crystal, system, method, Cd–N distance to the 4 nearest N neighbors [Å], radial force constant k_r between Cd and each of its 4 nearest N neighbours [eV/Å²]
hexagonal GaN, "point defect Cd_Ga, q = -1", DFT (r2SCAN), 2.18, 7.1